First-principles data

## trigonal BaMnO6Pt(11-20) surface (space group P312), 7.7 Å film
r2SCAN+rVV10 results
surface energy σ: 1.1 J/m^2

## hexagonal CaIn2LaPt4 (space group P-6m2)
HSE06 hybrid DFT results
average DOS within approximately ±0.4 eV of the Fermi level: 0.355 states/eV per atom

## orthorhombic PbZrO3 (lead(II) zirconate) (space group Imma), copper dopant on a lead site, 1 in 8
GGA-PBEsol results
ΔE_sub: 3.5 eV

## tetragonal BCCoLa (space group P4/nmm)
GGA-PBEsol results
formation energy per atom: -0.2 eV per atom

## PdCuAl2 (space group P4/mmm)
GAM results
average DOS within approximately ±0.4 eV of the Fermi level: 0.203 states/eV per atom

## monoclinic F5InMg (space group C2/c), thallium dopant on an indium site, 1 in 4
DD-r2SCANH results
computed maximum bandgap in the neighbourhood of the Fermi energy: 9.824 eV
computed occupied-unoccupied gap: 9.824 eV

## BaSrS12 (space group C2)
MACE-MPA-0 (machine-learned potential) results
volume per atom: 29 Å3/atom

## tetragonal C6Cs2FeMnN6 (space group I4/mmm), phosphorus dopant on a carbon site, 1 in 12
r2SCAN meta-GGA results
remark: doubtful: it includes the strain energy of another functional's geometry
ΔE_sub: 0.8 eV

## Ca4GeTe5 (space group I4)
optB88-vdW results
remark: doubtful: it includes the strain energy of another functional's geometry
formation energy per atom: -1.5 eV per atom

## rhombohedral As2SeTe2 (space group R-3m), two-dimensional structure, 1 layer
LAK results
computed energy gap: 1.0 eV
lab value: bulk As2SeTe2 (amorphous): optical gap = 1.2 eV (absorption gap extrapolated to 0 K)

## SnGe2 (space group Pmm2), Bi substituting for Sn (site 2 of 4), 1 in 8
GGA-PBEsol results
ΔE_sub: 0.7 eV

## tetragonal IrSrTa (space group P4/nmm)
GGA-PBEsol results
formation energy per atom: -0.3 eV per atom

## Ga2Te5 (space group I4/m), Mo substituting for Ga, 1 in 8
vdW-DF2 results
remark: doubtful: it includes the strain energy of another functional's geometry
ΔE_sub: 2.0 eV

## PtCoO2 (space group R-3m), Te substituting for Co, 1 in 7
rev-vdW-DF2 results
remark: doubtful: it includes the strain energy of another functional's geometry
ΔE_sub: 4.4 eV

## tetragonal As2Ga4InSb3 (space group I-4m2)
HISS results
computed energy gap: 0.7 eV

## trigonal Ca2Cl2S (space group P-3m1)
rVV10 results
computed energy gap: 3.5 eV

## BiF6Fr2, film with its surfaces parallel to the (10-11) planes, about 8 Å thick (on the ordered crystal's own axes), with Br for the outermost F
r2SCAN-L results
average DOS within approximately ±0.2 eV of the Fermi level: 0.238 states/eV per atom

## cubic Ga4Mn (space group Im-3m), aluminum dopant on a manganese site, 1 in 8
r2SCAN meta-GGA results
cell parameter a: 5.614 Å
average distance from the impurity site to the 8 nearest atoms: 2.480 Å
relative change in volume per atom: 2.446 %

## Cd5SeS2Te2 (space group Cm)
HSE06 hybrid DFT results
computed energy gap: 1.1 eV

## CsGaSe2 (space group C2/c), Si substituting for Ga, 1 in 8
r2SCAN+SOC results
remark: doubtful: it includes the strain energy of another functional's geometry
ΔE_sub: 2.0 eV

## tetragonal AuPt3Zn2 (space group P4/mmm), neutral interstitial oxygen atom, 24-atom cell, from the pure elements
r2SCAN meta-GGA results
energy of formation: 2.1 eV

## orthorhombic BPd2 (space group Pnnm), lithium dopant on a palladium site, 1 in 16
OFR2 results
remark: doubtful: it includes the strain energy of another functional's geometry
ΔE_sub: 0.4 eV

## orthorhombic Ag3Hf3HgMg2Ti3 (space group Cmm2)
r2SCAN meta-GGA results
bulk modulus B_0: 95 GPa

## monoclinic NbSSe2Sn2Te3 (space group Cm)
r2SCAN meta-GGA results
remark: doubtful: it includes the strain energy of another functional's geometry
formation energy per atom: -0.4 eV per atom

## tetragonal BiMnPd6 (space group P4/mmm), neutral bismuth monovacancy, 32-atom cell
GGA-PBEsol results
average DOS within approximately ±0.4 eV of the Fermi level: 0.842 states/eV per atom
spin polarisation in the vicinity of the Fermi level: 7.80 %
cell spin magnetic moment: 18.53 Bohr magnetons
largest local spin magnetic moment μ_spin: 3.980 Bohr magnetons

## monoclinic Cd4HgSeTe4 (space group Cm)
r2SCAN meta-GGA results
CBM effective mass: 0.07 mₑ

## orthorhombic MgO6W2 (space group Pmn2_1), lithium dopant on a magnesium site, 1 in 4
WC results
average DOS within approximately ±0.4 eV of the Fermi level: 0.296 states/eV per atom

## Ta2Mo3 (space group R-3m), (0001) surface, 18.5 Å film
GGA-PBEsol results
average DOS within approximately ±0.2 eV of the Fermi level: 0.727 states/eV per atom

## trigonal BeCdTe3Zn (space group P3m1)
GGA-PBEsol results
volume per atom: 28 Å3/atom

## monoclinic AuPt2Zn (space group C2/c)
HSE06 hybrid DFT results
longitudinal wave velocity of the polycrystalline aggregate: 3.664 km s⁻¹
aggregate shear-wave velocity V_S: 1.425 km s⁻¹
elastic-constant Debye temperature T_D: 193.1 K

## tetragonal CsFe2Sb2 (space group I4/mmm)
r2SCAN meta-GGA results
remark: doubtful: the cells may differ in a second way, such as a distortion that only some of them made, so their differences needn't come from the stated change
magnetic moment per atom: 1.0 μ_B/atom

## orthorhombic NbO4Ti(100) surface (space group Pmma), 3.9 Å film
HSE06 hybrid DFT results
magnetic moment per atom: 0.2 μ_B/atom